Simulation summary

When the (112) surface of YPdIn2 (Cmcm) is calculated with DFT (r2SCAN), the surface energy γ is 1.09 J/m2.
We ran DFT (r2SCAN) on the (114) face of ordered MgTe0.2Se0.8 (I4/mmm) and found that its surface energy γ is 0.44 J/m2.
We ran DFT (r2SCAN) on the (0001) face of Yb2Zr4Nb4C9 (R-3m) and found that its surface energy γ is 0.75 J/m2.
When the (01-18) face of YHf2N2 (R-3m) is calculated with DFT (r2SCAN), the surface energy γ is 1.82 J/m2.
We ran DFT (r2SCAN) on the (010) face of Li3PSe4 (Pmn21) and found that its surface energy γ is 0.23 J/m2.
We ran DFT (r2SCAN) on the (21-30) face of TlMo3Se3 (P63/m) and found that its surface energy γ is 0.18 J/m2.
When the (01-12) face of PbMg8Si7F48 (R-3) is calculated with DFT (r2SCAN) (remark: may be polar), the surface energy γ is 0.72 J/m2.
We ran r²SCAN+rVV10 on the (11-26) face of Cs4Mg3GeI12 (R-3m) and found that its surface energy γ is 0.22 J/m2.
We ran DFT (r2SCAN) on the (112) face of TaAl2Si (I4/mmm) and found that its surface energy γ is 0.99 J/m2.
When the (210) face of LaPd4B (Pnma) is calculated with DFT (r2SCAN), the surface energy γ is 1.41 J/m2.
When the (001) surface of HfTa2C3 (P4/nmm) is calculated with DFT (r2SCAN), the surface energy γ is 1.71 J/m2.
We ran DFT (r2SCAN) on the (10-14) face of Sr2ScHf2ON4 (R3m) and found that its surface energy γ is 1.28 J/m2.
When the (100) face of Mn2FeN3 (C2/c) is calculated with DFT (r2SCAN), the surface energy γ is 1.22 J/m2.
When the (110) surface of V2TeO7 (P212121) is calculated with DFT (r2SCAN) (remark: perhaps lowered by a distortion), the surface energy γ is 0.35 J/m2.
We ran DFT (r2SCAN) on the (100) face of TlMo2O5 (C2/m) and found that its surface energy γ is 0.10 J/m2.
When the (011) face of MgAlBO4 (Pnma) is calculated with r²SCAN+rVV10, the surface energy γ is 1.78 J/m2.